Simulation summary

Pd2Ti (space group I4/mmm, no. 139), pressurized to 10 GPa by OFR2 -> density of states within about 0.2 eV of the Fermi level 0.641 states/eV per atom, mean Fermi velocity 3.457 10⁵ m/s
P (phosphorus) (space group R-3m, no. 166) by PBE0 -> theoretical band gap 4.4 eV; vs lab value: P (black phosphorus): band gap 0.3 eV (layered)
In4AsSb3 (space group I-42m) by SOGGA -> bulk modulus 47 GPa
O12Sc6Te (space group R-3, no. 148), pressurized to 4 GPa by GW (G0W0@PBE) -> theoretical smallest direct gap 5.948 eV, median energy of the optical transitions 10.45 eV
CrI6Na3 (space group P-31c, no. 163) by GGA-PBEsol -> elastic constant C44 5.72 GPa, largest spin moment on one atom 2.947 μB, Poisson's ratio (Hill average) 0.347, longitudinal speed of sound in a polycrystal 2.210 km/s, transverse speed of sound in a polycrystal 1.069 km/s, elastic Debye temperature 108.9 K
AuSb2U (space group P4/nmm, no. 129), biaxially strained by +3% in the (001) plane by HSE -> theoretical band gap 0.0 eV
CuGe2MnSr (space group I-4m2, no. 119) by r²SCAN -> volume 19 Å³ per atom
Ga3Pd2RhSc3 (space group P-62m, no. 189) by HSE -> density of states within about 0.2 eV of the Fermi level 0.499 states/eV per atom